First-principles data

formula & system & method & remark & optical permittivity perpendicular to c & optical permittivity along c \\
\hline
Sn-doped wurtzite ZnO with Sn on 4.17% of cation sites and charge-compensating vacancies on 4.17% of cation sites & fully relaxed, single Zn44Sn2O48 SQS & DFT-r2SCAN & the same calculation in r2SCAN+rVV10 missed its lab check & 4.37 & 4.42 \\
wurtzite-type GaN with calcium substituted on 12.5% and tin on 12.5% of the cation sites & fully relaxed, single Ga36Ca6Sn6N48 SQS & DFT (LDA) & the same calculation in r2SCAN+rVV10 missed its lab check & 6.32 & 6.53 \\
wurtzite Al0.75Sc0.25N with Y on 4.17% of the cation sites & stress-free, one quasi-random Al34Sc12Y2N48 cell & DFT-r2SCAN & the same calculation in r2SCAN+rVV10 missed its lab check & 4.90 & 5.08 \\
wurtzite-type AlN with lanthanum substituted on 8.33% of the cation sites & (0001) layer biaxially strained by -2%, one Al44La4N48 quasirandom cell, no configurational averaging & DFT-r2SCAN & the same calculation in r2SCAN+rVV10 missed its lab check & 4.63 & 4.83 \\
wurtzite-type AlN with scandium substituted on 25% of the cation sites & (0001) layer biaxially strained by -1%, one Al36Sc12N48 quasirandom cell, no configurational averaging & DFT-PBEsol & the same calculation in r2SCAN+rVV10 missed its lab check & 5.18 & 5.45 \\
wurtzite Al0.67Sc0.33N with Ca on 6.25% of the cation sites and compensating vacancies on 2.08% of the N sites & stress-free, one quasi-random Al29Sc16Ca3N47 cell & DFT-r2SCAN & the same calculation in r2SCAN+rVV10 missed its lab check & 5.08 & 5.28 \\
wurtzite GaN with compensating vacancies on 4.17% of the cation sites and compensating vacancies on 4.17% of the N sites & stress-free, Ga46N46 cell & DFT-r2SCAN & the same calculation in r2SCAN+rVV10 missed its lab check & 5.54 & 5.57 \\
wurtzite-type AlN with zinc substituted on 16.7% and zirconium on 16.7% of the cation sites & (0001) layer biaxially strained by -3%, one Al32Zn8Zr8N48 quasirandom cell, no configurational averaging & r2SCAN+rVV10 & this method missed its lab check & 5.26 & 5.47 \\
wurtzite-type AlN with yttrium substituted on 8.33% of the cation sites & (0001) layer biaxially strained by +1%, one Al44Y4N48 quasirandom cell, no configurational averaging & DFT-r2SCAN & the same calculation in r2SCAN+rVV10 missed its lab check & 4.46 & 4.62 \\
wurtzite-type Al0.75Sc0.25N with calcium substituted on 2.08% and silicon on 2.08% of the cation sites & fully relaxed, single Al34Sc12SiCaN48 SQS & DFT-PBEsol & the same calculation in r2SCAN+rVV10 missed its lab check & 5.24 & 5.50 \\
wurtzite-type GaN with strontium substituted on 25% and germanium on 25% of the cation sites & fully relaxed, single Ga24Sr12Ge12N48 SQS & DFT-r2SCAN & the same calculation in r2SCAN+rVV10 missed its lab check; the gap is narrow, which makes responses unsure & 5.98 & 6.00 \\
Si-doped wurtzite Al0.75Sc0.25N with Si on 6.25% of cation sites and charge-compensating vacancies on 2.08% of cation sites & (0001) layer biaxially strained by -3%, one Al32Sc12Si3N48 quasirandom cell, no configurational averaging & DFT-PBEsol & the same calculation in r2SCAN+rVV10 missed its lab check & 5.20 & 5.48 \\
wurtzite-type AlN with indium substituted on 16.7% of the cation sites & (0001) layer biaxially strained by +1%, one Al40In8N48 quasirandom cell, no configurational averaging & DFT (LDA) & the same calculation in r2SCAN+rVV10 missed its lab check & 4.91 & 5.11 \\
wurtzite-type AlN with lithium substituted on 12.5% and phosphorus on 12.5% of the cation sites & fully relaxed, single Al36Li6P6N48 SQS & DFT (LDA) & the same calculation in r2SCAN+rVV10 missed its lab check & 4.75 & 5.01 \\
wurtzite-type AlN with magnesium substituted on 25% and tantalum on 12.5% of the cation sites & (0001) layer biaxially strained by +1%, one Al30Mg12Ta6N48 quasirandom cell, no configurational averaging & DFT-r2SCAN & the same calculation in r2SCAN+rVV10 missed its lab check & 4.74 & 5.09 \\
C/O co-substituted wurtzite-type AlN with anion fractions x_C = 4.17% and x_O = 4.17% & fully relaxed Al48C2N44O2 supercell & DFT-PBEsol & the same calculation in r2SCAN+rVV10 missed its lab check & 4.61 & 4.85 \\